Simulation summary

Q: What does r²SCAN+rVV10 give for Mo on the Mg site in ordered Mg0.75Cd0.25Te (space group P-43m) (ordered alloy)?
A: The d_min(Mo–Te), q = +2 is 2.67 angstrom, the Mo displacement from the ideal lattice site, charge state +2 is 0.02 angstrom, the d_min(Mo–Te), q = +1 is 2.74 angstrom, the Mo displacement from the ideal lattice site, charge state +1 is 0.11 angstrom, the d_min(Mo–Te), q = -1 is 2.85 angstrom and the Mo displacement from the ideal lattice site, charge state -1 is 0.01 angstrom.